Simulation summary

[r²SCAN+D3(BJ)] Ag4 Ca5 Pd1 (P4/mmm), (101) surface, 7.1 Å thick film: E_vac − EF = 3.24 eV
[r²SCAN+SOC] Ag3 In1 La3 (P-1), (001) surface, 14.6 Å thick film: E_vac − EF = 3.05 eV
[HSEsol] Ag4 Ba1 Sb2 (P4₂/mnm), (001) surface, 11.2 Å thick film: E_vac − EF = 4.17 eV
[HSE] Ag2 Cu1 Mg1 (I-4m2), (100) surface, 5.9 Å thick film: E_vac − EF = 3.97 eV
[optB88-vdW] Mg1 Rh1 Y1 (P-62m), (10-10) surface, 18.8 Å thick film: E_vac − EF = 3.15 eV
[r²SCAN] dizirconium silicide (P-62m), (10-10) surface, 19.0 Å thick film: E_vac − EF = 3.61 eV
[WC] Sc3Se2S2 (C2/m), (110) surface, 3.5 Å film: E_vac − EF = 4.13 eV
[optB86b-vdW] Ca2Rh (Fm-3m), (111) surface, 11.8 Å film: E_vac − EF = 2.82 eV
[HSE] Al2 Ni1 Ti1 (Cmcm), (001) surface, 15.6 Å thick film: E_vac − EF = 3.97 eV
[HSE] C2 N2 Nb3 Ti1 (I4/mmm), (100) surface, 8.8 Å thick film: E_vac − EF = 3.25 eV
[r²SCAN] Ca4 Sr3 (I4/mmm), (001) surface, 15.1 Å thick film: E_vac − EF = 2.55 eV
[HISS] MnB4, (010) film, about 11 Å thick, with C for the outermost B (remark: doubtful): E_vac − EF = 5.86 eV
[HSE] Cr2 Mn1 V1 (I4/mmm), (100) surface, 4.0 Å thick film: E_vac − EF = 4.72 eV
[N12-SX] Ba2AuCu, (11-20) film, about 9 Å thick (remark: doubtful: this k-mesh is coarse for a metal): E_vac − EF = 2.37 eV
[HSE] Cu2 Hf2 Pd1 (P4/mbm), (101) surface, 12.3 Å thick film: E_vac − EF = 3.66 eV
[GGA-PBEsol] Ni7 Pt3 (Pmm2), (110) surface, 8.4 Å thick film: E_vac − EF = 5.38 eV
[r²SCAN+SOC] Cs2 F6 Hg1 (Fm-3m), (110) surface, 12.8 Å thick film: E_vac − EF = 7.44 eV
[GGA-PBEsol] Bi1 Lu2 O2 (I4/mmm), (101) surface, 3.6 Å thick film (remark: doubtful): E_vac − EF = 3.67 eV
[MS-PBEl] Au2 In1, (101)-oriented film, ~9 Å thick, outermost In replaced by Bi: E_vac − EF = 3.90 eV
[r²SCAN] Co3 Rh1 (P4/mmm), (110) surface, 5.4 Å thick film: E_vac − EF = 4.58 eV
[r²SCAN+rVV10] Ba2 Mn1 O4 (I4/mmm), (100) surface, 9.8 Å thick film (remark: not the ground state): E_vac − EF = 3.56 eV
[GGA-PBEsol] CrAs2 (Cmc21), (010) surface, 5.7 Å film (remark: doubtful): E_vac − EF = 4.86 eV
[HSE] As4 Mo1 V1 (Cm), (010) surface, 8.2 Å thick film: E_vac − EF = 4.67 eV
[r²SCAN+rVV10] NiAs-type aluminum monophosphide (P6₃/mmc), (10-10) surface, 9.3 Å thick film: E_vac − EF = 5.92 eV